DFT results

rev-vdW-DF2 run on NH on an otherwise clean Co(0001) surface, intact molecule, surface coverage 1.19 nm^-2 finished: shortest bond from adsorbate N to surface Co = 1.86 Å